DFT results

Crystal, Space group, Case, Functional, Remark, Bulk elastic modulus [GPa], measured
Bi2ScS4Cl, C2/m, -, PET-OMAD-S (machine-learned potential), -, 49, -
TlSeS, No. 14, -, PET-MAD-S 1.6 (machine-learned potential), -, 26, -
Hg2Zn3S4Se, No. 119, -, PET-MAD-S 1.6 (machine-learned potential), -, 64, -
K2AlGaS4, No. 5, -, DFT (PBEsol), -, 17, -
Ir8Li3ZnGe4, I4/mmm, -, DFT (PBEsol), -, 206, -
RhCu11, No. 12, -, GFN1-xTB (tight binding), -, 80, -
Sr3MnFeO7, Cmcm, -, DFT (PBEsol), not the ground state, 136, -
MgPdNiIn, No. 216, -, DFT (PBEsol), -, 123, -
Ni2AgS4, No. 10, -, MACE-MPA-0 (machine-learned potential), -, 78, -
HfRh4Ag2Si, No. 123, -, DFT (PBEsol), -, 212, -
SrCa3Co2Ag2N2, Fmmm, -, DFT (PBEsol), -, 79, -
C20H16Cl4Cu4P4, P-1, -, rVV10, -, 14, -
Ag2Au5, No. 166, -, DFT (PBEsol), -, 159, -
Sr2NiAg, No. 194, same cell size and shape as Sr2NiCu, MACE-MPA-0 (machine-learned potential), -, 37, -
CoIrSi4, P4/mmm, -, DFT (PBEsol), -, 186, -
Al4CN2Se, No. 121, -, DFT (r2SCAN), -, 151, -
BeAg2SiS4, No. 5, ordered variant in C2, PET-OMAD-S (machine-learned potential), -, 63, -
NbMoSnC, No. 164, -, DFT (PBEsol), -, 188, -
NbCo3Si5, No. 119, -, DFT (PBEsol), -, 193, -
Ni2Ti3Cu3Al2, No. 6, -, EAM (force field), -, 88, -
La2CoCuO6, No. 148, -, PET-OMat-S (machine-learned potential), -, 144, -
Ni3AgSn2Sb, No. 8, -, SevenNet-l3i5 (machine-learned potential), -, 92, -
Ir4Rh2NiAl7, C2/m, -, PET-OMat-S (machine-learned potential), -, 204, -
Ir3CuN, No. 221, -, DFT (PBEsol), -, 293, -
Pt5Au, P-62m, -, DFT (PBEsol), -, 260, -
TaPt3, No. 221, -, DFT (r2SCAN), -, 284, -
HfNi6Al, No. 38, -, MACE-MPA-0 (machine-learned potential), -, 173, -
indium mononitride, No. 136, -, MACE-MPA-0 (machine-learned potential), -, 110, "InN (wurtzite, P63mc): bulk modulus 125.5 GPa (X-ray diffraction)"
Y3Pd3CdPb2, No. 38, -, PET-OMat-S (machine-learned potential), -, 75, -
SrNiGa6, No. 123, same cell size and shape as CaNiGa6, DFT (r2SCAN), -, 90, -
ordered AlP0.625As0.375, No. 38, -, DFT (PBEsol), -, 81, -
ZnLa2C2, No. 139, -, MACE-MPA-0 (machine-learned potential), -, 75, -